Task: estimate the r2SCAN+rVV10//rev-vdW-DF2 result for the dissociation of adsorbed NH$_{3}$ into adsorbed NH$_{2}$ and H on PF$_{3}$-precovered Ru(0001) (2.9 PF$_{3}$ per nm²) (A = 1.02 nm²) (remark: the same calculation in rev-vdW-DF2 missed its lab check on clean surfaces' barriers; any barrier to entering the layer is left out).
Answer: transition-state energy relative to the gas-phase reactant -0.17 eV

Task: estimate the LAK on r2SCAN geometries result for an O atom (bonded to 3 In and 1 Zn; to 2 In and 2 Zn without the defect; 2.80 Å from the defect) at an O vacancy holding one H (charge -1; as H on metal; the missing O was bonded to 2 In and 2 Zn; nearest metals Zn at 1.8 Å, In at 1.8 Å, Zn at 2.3 Å, In at 2.3 Å and Zn at 3.3 Å) in amorphous In-Zn-O with In:Zn = 2:1 (remark: such values missed their lab check; a learned potential made the glass; the structure isn't a minimum in HSE06; it may ionize in a larger cell; metals trap two of the electrons, and in HSE06 such forms are almost never as stable as charge +1).
Answer: ¹⁷O QCC (C_Q) 3.03 MHz

Task: estimate the LAK on r2SCAN geometries result for an O atom (bonded to 2 Ga and 1 Zn; 3.90 Å from the defect) at interstitial H (charge -1; as a hydroxyl; nearest metals Ga at 2.4 Å, Zn at 2.6 Å, Zn at 2.7 Å, Zn at 3.1 Å and Ga at 3.2 Å) in amorphous Ga-Zn-O with Ga:Zn = 2:1 (remark: such values missed their lab check; a learned potential made the glass; metals trap two of the electrons; the sign means little, as η is near 1).
Answer: ¹⁷O QCC (C_Q) 4.95 MHz

Task: estimate the r2SCAN+rVV10 on rev-vdW-DF2 geometries result for an ordered monolayer of the phosphonic acid C6H7O3P (R-PO(OH)2 → RPO3* + H2, R = phenyl) on clean Ta(110) (remark: not checked against measurements; a small difference, which magnifies errors).
Answer: incremental reaction energy per added molecule (3.72 → 4.35 nm⁻², negative if exothermic) -3.3 eV and incremental reaction energy per added molecule (4.35 → 5.21 nm⁻², negative if exothermic) -3.0 eV

Q: What does r²SCAN give for Ba on Hf's site next to a vacancy of O in monoclinic HfO2 (P21/c) (on the O site with 3 Hf neighbours at a mean 2.08 Å, net spin 0 μB at charge +2 and 1 μB at charge +1) (remark: one charge is never the lowest (negative U); one vibration describes it poorly; from an extrapolated curve; such barriers missed their lab check, and real ones can be far lower)?
A: The electron capture barrier E$_{b}$ (classical, CCD, initial charge state q = +2) is 0.00 eV and the ΔE$_{b}$ for e⁻ capture (Marcus), initial charge state +2 is 0.02 eV.

Task: estimate the HSE06 ΔSCF on r2SCAN+rVV10 geometries result for a Cl atom (in ClF, which has no bond to the surface; bonded to F; accepting an H bond from O) of reacted ClF3 (split into ClF2 (on La) and F (on La)) on hydroxylated hexagonal La2O3(0001), with 10.0 OH per nm² (coverage 0.83 per nm²) (remark: its lab check passed, but had no case like this; one of several forms of this termination; the surface is metastable, as it has a lower form; other products may be lower; a little less sure, as it converged slowly).
Answer: Cl 2p3/2 binding energy (referenced to the vacuum level of the adsorbate-free surface, calibrated to one measured line) 205.06 eV

Task: estimate the rev-vdW-DF2//r2SCAN+rVV10 result for the reaction Si3H8(g) → Si2H5* + SiH3* (dissociative adsorption) at two neighbouring top atoms (bare Si and bare Si) on otherwise H-terminated Si(111) (surface supercell of 1.15 nm²) (remark: r2SCAN+rVV10 missed its lab check on barriers; a lower path may exist).
Answer: E$_{a}$ (relative to the adsorbed state) 0.59 eV, E$_{TS}$ − E(separated reactants) -0.06 eV, activation energy for the back reaction 2.82 eV and energetic span δE, max(E$_{j}$ − E$_{i}$) with state j after state i 0.59 eV

Q: What does HSE06 on r2SCAN geometries give for a Zn atom (bonded to 4 O; 3.68 Å from the defect) at interstitial H (charge -1; as H on metal; nearest metals Zn at 1.6 Å, Zn at 1.8 Å, Zn at 2.2 Å, Zn at 3.3 Å and Zn at 3.3 Å) in amorphous In-Zn-O with In:Zn = 1:5 (remark: such values missed their lab check; a learned potential made the glass; usually not the lowest form at this charge; includes a lasting rearrangement of the glass)?
A: The C_Q(⁶⁷Zn) is 24.5 MHz.

Q: What does GGA-PBEsol give for the band of the antisymmetric N-H stretch of NH2 bonded to Si (one mode per cell) at the reacting site after the step Ru(chd)(CO)3 → Ru(chd)(CO)2* + CO (chd = 1,3-cyclohexadiene) on β-Si$_{3}$N$_{4}$(0001) with NH$_{2}$ and NH coverages of 6.0 and 6.0 nm⁻² (simulation cell of 1.5 nm²) (remark: the product may have lower forms)?
A: The average length of the bonds undergoing the stretching vibration is 1.024 angstrom.

Q: What does HSE give for the vacancy-C pair ($\mathrm{V_{B}}$–$\mathrm{C_{B}}$) in c-BN (charge -1, spin 1/2, about Cs symmetry, nucleus: B with 4 N at 1.51 to 1.59 Å, 1.51 Å from the atom with the most spin)?
A: The C$_{Q}$(¹¹B) is 0.48 MHz, the η$_{Q}$ is 0.70, the Voronoi spin population of the atom is -0.008 electrons, the local s-channel spin population (PAW-sphere projection) is -0.004 electrons and the p-orbital spin population in the atom's PAW sphere is -0.014 electrons.

Task: estimate the r2SCAN+rVV10 result for a shorted capacitor of tetragonal (P4mm) PbTiO3 (001) between Ru-ended RuAl(001) electrodes (16 cation planes thick, ending in TiO2 below and PbO above, CsCl-type RuAl strained to fit the film, abrupt single-domain model, polarized toward the top interface, at the interface that the polarization points toward) (remark: not checked against measurements; the electrode is strained by up to 8.0%).
Answer: areal number density of film Pb to electrode Ru contacts 6.6 per nm², d$_{min}$(Pb_film–Ru_electrode) 2.67 angstrom and average Pb(film)–Ru(electrode) bond length 2.67 angstrom

Task: estimate the harmonic transition-state theory on optB88-vdW//rev-vdW-DF2 result for the reaction MoH2(EtCp)2* + O* → MoH2(cyclo[C(CH2CH2)CHCHCHCH])(EtCp)* + OH* on Mo(110) precovered with 9.1 O per nm² (1.75 nm² cell) (remark: the same calculation in rev-vdW-DF2 missed its lab check on clean surfaces' barriers; an adsorbate's ring lies on the surface, and has nearly left its metal; may be too fast, as any rise to the separated fragments isn't counted).
Answer: log10(k$_{f}$/s⁻¹) at 200 °C, per site at unit coverages -14.8, log10(k$_{f}$/s⁻¹) at 300 °C, per site at unit coverages -10.3 and log10(k$_{f}$/s⁻¹) at 400 °C, per site at unit coverages -7.1

Q: What does HSE06 on r2SCAN geometries give for an extra Rh atom in organosilicate glass (SiCOH) with one methyl group to three Si (in charge state 0, mean value across supercells) (remark: not checked against measurements; the glass is a bond-switching model)?
A: The diffusion barrier for 10 Å of travel starting at the global-minimum site is 1.40 eV.

Q: What does r2SCAN+rVV10 give for Ga/Lu co-substituted wurtzite AlN with cation-site fractions of 16.7% Ga and 16.7% Lu (unstressed, one Al$_{32}$Ga$_{8}$Lu$_{8}$N$_{48}$ SQS, uniform polarity inversion across the flat-layer hexagonal state)?
A: The mean anion shift relative to the cation sublattice is 1.172 angstrom and the average dynamical charge per anion along the switching path is -2.99 e.

Q: What does RPBE//r2SCAN+rVV10 give for the reaction Al(NMe2)* + F* + HNMe2(g) → Al(NMe2)2* + HF(g) at a top Al atom (originally bonded to 3 F and 3 O) on surface-fluorinated α-Al$_{2}$O$_{3}$(0001), 10.2 F nm⁻² (reconstructed surface, 1.37 nm² cell) (remark: not checked against measurements; the surface has many rebuilt forms, and lower ones may exist)?
A: The reaction energy for uptake of the ligand is 0.95 eV.

Q: What does DD-PBE0 give for fluorine substituting for oxygen in amorphous indium zinc oxide with In:Zn = 1:2 (at an O site originally bonded to Zn at 1.95 Å, In at 2.15 Å, In at 2.23 Å, Zn at 2.46 Å, In at 2.48 Å) (remark: a learned potential made the glass; not checked against measurements; one site in one model; one of its charges may have a lower form)?
A: The E$_{c}$ − ε(-1/+1) is -1.42 eV.

Task: estimate the optB88-vdW//rev-vdW-DF2 result for SiH$_{3}$SiHSiH$_{3}$ on Mo$_{3}$Si(110) with Si termination and an F precoverage of 14.8 per nm² (A = 1.35 nm²) (remark: the same calculation in rev-vdW-DF2 missed its lab check on clean surfaces; the surface itself rearranges; the layer rearranges into a lower form than its reference; may include a further rebuilding of the surface).
Answer: formation energy referenced to gas-phase SiH$_{4}$ and H$_{2}$ 0.16 eV

Q: What does r²SCAN give for GaN (P63mc) with Hf on 1.39% of the Ga sites (6.1×10²⁰ cm⁻³) (periodic array of neutral dopants, at the undoped r2SCAN lattice, no spin-orbit coupling) (remark: the same calculation in HSE06 missed its lab check)?
A: The calculated ΔE$_{g}$ (undoped host, same electron density, jellium background) is -0.012 eV, the increase in the absorption threshold energy on adding the same number of electrons to the undoped host in jellium is 1.079 eV, the m*$_{opt}$ (undoped host + jellium, same electron concentration) is 0.370 m0 and the unscreened plasma energy ħω_p of the undoped host at the same electron density in jellium is 1.51 eV.

Task: estimate the HSE06-D3//r2SCAN+rVV10 result for BCl$_{3}$ adsorbate on the (110) face of fluorinated rutile GeO$_{2}$, 5.6 terminal F/nm² and 5.6 bridging F/nm² (undissociated, 0.93 molecules/nm²) (remark: not checked against measurements; depends on the slab's thickness; at best metastable, as a reacted form is lower in r2SCAN+rVV10).
Answer: adsorption energy (negative if bound) -0.39 eV

Task: estimate the r2SCAN-D4//ωB97X-D3(BJ) result for the gas-phase addition Mo((CH3)3CN)2Cl2 + SiH4 → Mo((CH3)3CNH)((CH3)3CN)(SiH3)Cl2 (remark: not checked against measurements).
Answer: activation enthalpy ΔH‡ at 298 K for the singlet pathway from isolated reactants 117.2 kJ mol⁻¹

Q: What does r²SCAN give for interstitial H near the a-ZrO$_{2}$/a-Al$_{2}$O$_{3}$ interface (on the a-Al$_{2}$O$_{3}$ side, 0.3 Å from interface 2, bonds: 1 O at charge +1, 2 Zr at charge -1) (remark: one site in one model; one charge is only metastable; the H stays a proton, with its electrons on the stack's own atoms; its depth differs with its charge; the same calculation in HSE06 missed its lab check)?
A: The thermodynamic transition level ε(+1/0) relative to the valence band maximum of amorphous ZrO$_{2}$ is 4.53 eV.

Q: What does RPBE + harmonic transition-state theory on rescaled rev-vdW-DF2 geometries and vibrations give for outward diffusion of N at the Si/Ti-terminated TiSi(210) surface (axes b < c < a, 1.0 N atoms/nm², from its most stable site up to 2.15 Å deep to that on the surface) (remark: not checked against measurements; a lower route may have been missed)?
A: The log₁₀(k/s⁻¹) at 200 °C is 6.0, the log₁₀(k/s⁻¹) at 300 °C is 7.2 and the log₁₀(k/s⁻¹) at 400 °C is 8.1.

Task: estimate the binary-encounter-Bethe (BEB) theory on G0W0 levels//ωB97X-D3(BJ) result for gaseous SbMe2(NHtBu) (name: (tert-butylamido)dimethylantimony) (remark: not checked against measurements).
Answer: ionization rate constant K$_{iz}$ for Maxwellian electrons at T$_{e}$ = 2 eV 9e-16 m³/s, ionization rate constant K$_{iz}$ for Maxwellian electrons at T$_{e}$ = 3 eV 6.4e-15 m³/s, ionization rate constant K$_{iz}$ for Maxwellian electrons at T$_{e}$ = 5 eV 3.9e-14 m³/s and ionization rate constant K$_{iz}$ for Maxwellian electrons at T$_{e}$ = 10 eV 1.9e-13 m³/s

Task: estimate the r2SCAN+rVV10 result for the reaction O(surface) + Cl2(g) → 2 Cl(surface) + 1/2 O2(g) on initially bare tetragonal SrTiO3(001), SrO-ended, after replacing 2.5 O per nm² by 2 Cl each (1.21 nm² cell) (remark: not checked against measurements; a rebuilt layer, which a real surface needn't reach).
Answer: average ΔE of reaction over the coverage range from zero to the present coverage -2.56 eV